Calculated properties

Task: estimate the r2SCAN+SOC result for Au4CuGaAs (P4/mmm).
Answer: electronic DOS in a window of about ±0.2 eV centered on the Fermi energy 0.337 states/eV per atom

Task: estimate the DFT-PBEsol result for Ba2ZrPbO6 (Fm-3m) (-0.5% uniaxial strain along [111]) (remark: without LO-TO splitting).
Answer: top zone-centre optical mode 749 cm⁻¹

Q: What does DFT-r2SCAN give for TaNiSi (C2/m)?
A: The volume is 13 Å^3/atom.

Task: estimate the PET-OMat-S (machine-learned potential) result for Ta7Al (Cmmm).
Answer: G_VRH 51.32 GPa, Young's modulus E in the Hill approximation 140.3 GPa, Poisson's ratio from the Hill-averaged bulk and shear moduli 0.367, polycrystalline longitudinal sound velocity 4.038 km/s, vt (polycrystal) 1.853 km/s and elastic Debye temperature θD 237.3 K

Task: estimate the SOGGA result for InGa3Sb3As (Pmm2) (+1.5% uniaxial strain along [100]).
Answer: volume 28 Å^3/atom

Task: estimate the DFT-HSE06 result for CrMo3Ru2 (R-3m) (biaxially strained by -2.4% in the (11-20) plane).
Answer: electronic DOS in a window of about ±0.2 eV centered on the Fermi energy 0.494 states/eV per atom, strain energy 25.71 meV per atom and direction-averaged in-plane stress σip (positive for tension) -12.30 GPa

Task: estimate the PET-MAD-S 1.6 (machine-learned potential) result for Pb2Zn2SeSTe2 (Pm) (on the lattice of Pb2Sn2SeSTe2) (remark: doubtful: a control may not isolate what it is meant to, or may not be quite as described; without LO-TO splitting).
Answer: top zone-centre optical mode 316 cm⁻¹

Q: What does LDA (VWN) give for PdAuAgCu (I-4m2)?
A: The calculated band-gap energy is 0.0 eV.

Task: estimate the PET-MAD-S 1.6 (machine-learned potential) result for Zn5S2Se2Te (R3m).
Answer: formation energy per atom -0.8 eV atom⁻¹

Task: estimate the r2SCAN+D3(BJ) result for Au2SiSe3 (Cmc21).
Answer: directional harmonic mean hole mass ⟨1/mh*⟩⁻¹ 0.670 m_e

Q: What does WC give for Ca3SSe2 (P-3m1) (under an applied pressure of 0.5 GPa)?
A: The calculated band-gap energy is 2.0 eV.

Q: What does MACE-MPA-0 (machine-learned potential) give for HfRuIrAl (F-43m) (under uniaxial strain of +1% in the [111] direction)?
A: The strain energy is 1.418 meV per atom and the uniaxial stress (+ tensile, − compressive) is 2.910 GPa.

Q: What does PET-OMAD-S (machine-learned potential) give for InAl3N2As2 (P3m1) (remark: without LO-TO splitting)?
A: The top zone-centre optical mode is 671 cm⁻¹.

Q: What does r2SCAN+D3(BJ) give for CaSb2S4 (R-3m)?
A: The directional harmonic mean hole mass ⟨1/mh*⟩⁻¹ is 1.258 m_e.

Q: What does DFT-HSE06 give for In2Ga2AsP2Sb (P2)?
A: The effective mass of electrons is 0.06 m_e.

Task: estimate the PET-MAD-S 1.6+D3(BJ) (machine-learned potential) result for Ra3BaO4 (Cmmm).
Answer: B0 69 GPa